First-principles data

## InPt6W (space group P4/mmm)
r2SCAN meta-GGA results
CIELAB lightness: 83
a* coordinate in CIELAB color space: 1
b* (CIELAB color): -3
metric chroma C*ab: 3

## Ga4Au3PtLa2 (space group P-4m2)
r2SCAN meta-GGA results
CIELAB lightness: 81
a* coordinate in CIELAB color space: -4
b* (CIELAB color): 12
metric chroma C*ab: 12

## Sn2Y6ON (space group Fm-3m)
r2SCAN meta-GGA results
CIELAB lightness: 61
a* coordinate in CIELAB color space: 30
b* (CIELAB color): -16
metric chroma C*ab: 34

## Ir2Ca2Si2C (space group C2/m)
r2SCAN meta-GGA results
CIELAB lightness: 70
a* coordinate in CIELAB color space: 2
b* (CIELAB color): 2
metric chroma C*ab: 3

## Zr3TiIn2 (space group Cmmm)
r2SCAN meta-GGA results
CIELAB lightness: 79
a* coordinate in CIELAB color space: 2
b* (CIELAB color): 6
metric chroma C*ab: 6

## Sc2ZrSe (space group Cmcm)
r2SCAN meta-GGA results
CIELAB lightness: 75
a* coordinate in CIELAB color space: -1
b* (CIELAB color): 2
metric chroma C*ab: 2

## Y6GeSe3S2 (space group C2/m)
r2SCAN meta-GGA results
CIELAB lightness: 52
a* coordinate in CIELAB color space: -4
b* (CIELAB color): -5
metric chroma C*ab: 6

## BaCuSn2 (space group Cmcm)
r2SCAN meta-GGA results
CIELAB lightness: 75
a* coordinate in CIELAB color space: 0.00
b* (CIELAB color): 4
metric chroma C*ab: 4